First-principles data

| Compound | Space group | System | Method | Remark | Result |
|---|---|---|---|---|---|
| solid-phase V(C$_{5}$H$_{5}$)$_{2}$ | - | P21/c phase, molecular solid, 2 formula units in each primitive cell | rev-vdW-DF2 | - | density 1.494 g/cm³; lattice constant along the unique axis 8.300 Å; lowest optical phonon wavenumber at Γ 39 cm-1 |
| tetragonal (P42/nmc) HfO$_{2}$ doped with 6.25 at.% Ti (cation basis) | - | in-plane lattice fixed to the polar phase's (111) plane at -2% biaxial strain, most stable orientation of this phase, one Hf$_{30}$Ti$_{2}$O$_{64}$ special quasirandom structure | r²SCAN+rVV10 | the tetragonal cell is distorted, and is tetragonal only on average | density 9.963 g/cm³; effective polar phonon frequency 286 cm-1 |
| polar o-ZrO$_{2}$ with 6.25% of the cations replaced by Y and 1.56% of the O sites left vacant as compensation | - | zero pressure, one Zr$_{30}$Y$_{2}$O$_{63}$ SQS | r²SCAN+rVV10 | - | density 5.942 g/cm³; effective polar phonon frequency 298 cm-1 |
| wurtzite AlN with B on 16.7% of the cation sites, with the dopants confined to every second basal plane | - | stress-free, Al40B8N48 cell | r²SCAN+rVV10 | - | density 3.286 g/cm³; effective polar phonon frequency (perpendicular to c) 639 cm-1; effective polar phonon frequency (along c) 647 cm-1 |
| P21/c HfO$_{2}$ with 6.25% of the cations replaced by Gd, charge-balanced by O vacancies at 1.56% site concentration | - | in-plane lattice fixed to the polar phase's (111) plane at +3% biaxial strain, most stable orientation of this phase, one Hf$_{30}$Gd$_{2}$O$_{63}$ special quasirandom structure | r²SCAN+rVV10 | - | density 10.154 g/cm³; effective polar phonon frequency 331 cm-1 |
| polar o-ZrO$_{2}$ with 6.25% of the cations replaced by Ni and 3.12% of the O sites left vacant as compensation | - | zero pressure, one Zr$_{30}$Ni$_{2}$O$_{62}$ SQS | r²SCAN+rVV10 | - | density 5.905 g/cm³; effective polar phonon frequency 286 cm-1 |
| tetragonal (P42/nmc) ZrO2 with La on 6.25% of the cation sites and Ta on 6.25% of the cation sites | - | clamped to the polar phase's (001) plane at 0% biaxial strain, in its own lowest orientation, one quasi-random Zr28La2Ta2O64 cell | r²SCAN+rVV10 | - | density 6.349 g/cm³; effective polar phonon frequency 189 cm-1 |
| polar orthorhombic (Pca21) ZrO2 | - | (011) film at +1% biaxial strain | r²SCAN+rVV10 | - | density 5.967 g/cm³; effective polar phonon frequency 297 cm-1 |
| (Al, Ta) co-doped monoclinic Hf$_{0.5}$Zr$_{0.5}$O$_{2}$ (P21/c) with 6.25% Al and 6.25% Ta on the cation sites | - | in-plane lattice fixed to the polar phase's (001) plane at -2% biaxial strain, most stable orientation of this phase, one Hf$_{14}$Zr$_{14}$Al$_{2}$Ta$_{2}$O$_{64}$ special quasirandom structure | r²SCAN+rVV10 | - | density 8.137 g/cm³; effective polar phonon frequency 360 cm-1 |
| polar orthorhombic (Pca21) ZrO2 with Er on 6.25% of the cation sites and compensating vacancies on 1.56% of the O sites | - | (111) film at 0% biaxial strain, one quasi-random Zr30Er2O63 cell | r²SCAN+rVV10 | - | density 6.182 g/cm³; effective polar phonon frequency 298 cm-1 |
| P42/nmc tetragonal Hf$_{0.5}$Zr$_{0.5}$O$_{2}$ containing 12.5% indium and 12.5% tantalum on the metal sites | - | zero pressure, one Hf$_{12}$Zr$_{12}$In$_{4}$Ta$_{4}$O$_{64}$ SQS | r²SCAN+rVV10 | the tetragonal cell is distorted, and is tetragonal only on average | density 8.408 g/cm³; effective polar phonon frequency 175 cm-1 |
| polar o-Hf$_{0.5}$Zr$_{0.5}$O$_{2}$ with 6.25% of the cations replaced by Sc and 1.56% of the O sites left vacant as compensation | - | (111) film, equibiaxial strain +1%, one SQS realization, cell contents Hf$_{15}$Zr$_{15}$Sc$_{2}$O$_{63}$ | r²SCAN+rVV10 | - | density 7.876 g/cm³; effective polar phonon frequency 297 cm-1 |
| amorphous Ta$_{30}$Ti$_{45}$N$_{25}$ (a-Ta$_{30}$Ti$_{45}$N$_{25}$) | - | amorphized by a melt-quench cycle | PBEsol | one sample is partly crystalline; a learned potential made the glass | density 9.44 g/cm³ |
| HfO$_{2}$ in the tetragonal P42/nmc structure with Sc replacing 12.5% of the cations and F replacing 6.25% of the anions | - | zero pressure, one Hf$_{28}$Sc$_{4}$O$_{60}$F$_{4}$ SQS | r²SCAN+rVV10 | the tetragonal cell is distorted, and is tetragonal only on average | density 9.724 g/cm³; effective polar phonon frequency 265 cm-1 |
| monoclinic (P21/c) Hf0.5Zr0.5O2 with Al on 12.5% of the cation sites, Ti on 6.25% of the cation sites and compensating vacancies on 3.12% of the O sites | - | stress-free, one quasi-random Hf13Zr13Al4Ti2O62 cell | r²SCAN+rVV10 | - | density 7.251 g/cm³; effective polar phonon frequency 346 cm-1 |
| ZrSi$_{2}$ | #63 | random vacancies on the Zr sublattice, 35% of Zr sites, equivalent to 11.8 per 100 total lattice sites | PBEsol | many defects may have changed form on relaxing; a cell changed shape, which a film might not allow | density 4.25 g/cm³; volume change from the perfect crystal with as many sites (uncertain by 0.5 points or more) -7.9 % |
| ZrN | #225 | random distribution of Cl on the N sublattice, 12% of N sites, equivalent to 5.8 per 100 total lattice sites | PBEsol | - | density 7.18 g/cm³; volume change from the perfect crystal with as many sites (uncertain by 0.5 points or more) 5.4 % |
| tetragonal (P42/nmc) Hf$_{0.5}$Zr$_{0.5}$O$_{2}$ doped with 9.38 at.% Si (cation basis) | - | zero pressure, one Zr$_{15}$Hf$_{14}$Si$_{3}$O$_{64}$ SQS | r²SCAN+rVV10 | the tetragonal cell is distorted, and is tetragonal only on average | density 7.799 g/cm³ |
| solid Al2(C5H9O2)2(Et)4 (C5H9O2 has SMILES [O-]CC1CCCO1) | - | P21/c phase, molecular solid, 4 formula units in each primitive cell | rev-vdW-DF2 | - | density 1.170 g/cm³; lattice constant along the unique axis 7.825 Å |
| Lu-doped tetragonal (P42/nmc) Hf$_{0.5}$Zr$_{0.5}$O$_{2}$ with Lu on 6.25% of cation sites and compensating vacancies on 1.56% of O sites | - | in-plane lattice fixed to the polar phase's (001) plane at 0% biaxial strain, most stable orientation of this phase, one Hf$_{15}$Zr$_{15}$Lu$_{2}$O$_{63}$ special quasirandom structure | r²SCAN+rVV10 | the tetragonal cell is distorted, and is tetragonal only on average | density 8.309 g/cm³; effective polar phonon frequency 218 cm-1 |
| polar orthorhombic (Pca21) HfO2 with Sc on 12.5% of the cation sites and compensating vacancies on 3.12% of the O sites | - | stress-free, one quasi-random Hf28Sc4O62 cell | r²SCAN+rVV10 | - | density 9.678 g/cm³; effective polar phonon frequency 306 cm-1 |
| monoclinic (P21/c) ZrO$_{2}$ where La occupies 12.5% of the cation sites and F occupies 6.25% of the anion sites | - | zero pressure, one Zr$_{28}$La$_{4}$O$_{60}$F$_{4}$ SQS | r²SCAN+rVV10 | - | density 5.851 g/cm³; effective polar phonon frequency 316 cm-1 |
| wurtzite AlN with Sc on 50% of the cation sites | - | (0001) film at 0% biaxial strain, one quasi-random Al24Sc24N48 cell | r²SCAN+rVV10 | - | density 3.474 g/cm³; effective polar phonon frequency (perpendicular to c) 593 cm-1; effective polar phonon frequency (along c) 400 cm-1 |
| oxygen-deficient tetragonal Hf$_{0.25}$Zr$_{0.75}$O$_{2}$ (P42/nmc), 3.12% of O sites vacant with no charge compensation | - | zero pressure, one Zr$_{24}$Hf$_{8}$O$_{62}$ SQS | r²SCAN+rVV10 | - | density 7.185 g/cm³; effective polar phonon frequency 198 cm-1 |
| wurtzite AlN alloyed with La at 16.7% of cation sites, with La filling contiguous (0001) planes in turn | - | no external stress, supercell composition Al$_{40}$La$_{8}$N$_{48}$ | r²SCAN+rVV10 | - | density 4.165 g/cm³; effective polar phonon frequency (perpendicular to c) 506 cm-1; effective polar phonon frequency (along c) 496 cm-1 |
| monoclinic (P21/c) Hf0.5Zr0.5O2 with uncompensated vacancies on 1.56% of the O sites | - | clamped to the polar phase's (111) plane at +2% biaxial strain, in its own lowest orientation, one quasi-random Hf16Zr16O63 cell | r²SCAN+rVV10 | - | density 8.257 g/cm³; effective polar phonon frequency 343 cm-1 |
| Al3Sc | Pm-3m | randomly placed interstitial H atoms, 12.0 per 100 lattice sites, begun on the site that a DFT search chose | PBEsol | the interstitials may not be on their most stable site | density 3.04 g/cm³; volume change from the perfect crystal with as many sites (uncertain by 0.5 points or more) 1.9 % |
| CaSi | #63 | random vacancies on the Ca sublattice, 12% of Ca sites, equivalent to 6.2 per 100 total lattice sites | PBEsol | - | density 2.29 g/cm³; volume change from the perfect crystal with as many sites (uncertain by 0.5 points or more) -0.5 % |
| La-doped tetragonal (P42/nmc) ZrO$_{2}$ with La on 6.25% of cation sites and compensating vacancies on 1.56% of O sites | - | in-plane lattice fixed to the polar phase's (111) plane at -1% biaxial strain, most stable orientation of this phase, one Zr$_{30}$La$_{2}$O$_{63}$ special quasirandom structure | r²SCAN+rVV10 | - | density 6.103 g/cm³; effective polar phonon frequency 146 cm-1 |
| NiAl | #221 | random distribution of Ni on the Al sublattice, 6% of Al sites, equivalent to 2.8 per 100 total lattice sites | PBEsol | - | density 6.25 g/cm³; volume change from the perfect crystal with as many sites (uncertain by 0.5 points or more) -0.4 % |
| wz-ZnO:Li,In with 8.33% Li and 8.33% In as percentages of all cation sites | - | zero pressure, one Zn$_{40}$Li$_{4}$In$_{4}$O$_{48}$ SQS | r²SCAN+rVV10 | - | density 5.639 g/cm³; effective polar phonon frequency (perpendicular to c) 389 cm-1; effective polar phonon frequency (along c) 339 cm-1 |
| W5Si3 | I4/mcm | randomly placed Si atoms on W sites, 6.2 per 100 lattice sites, or 10% of the W sites | PBEsol | - | density 13.6 g/cm³; volume change from the perfect crystal with as many sites (uncertain by 0.5 points or more) 0.1 % |